Calculated properties

According to r2SCAN meta-GGA, Ag2In9Pb in P1 (middle pair) has a minimum distance between the two lead atoms of 3.835 Å.
At the HSE06 hybrid DFT level, Sn$_{5}$PbSiO$_{8}$ in P1 (two dopants in close proximity) shows a minimum distance between the two lead atoms of 3.613 Å.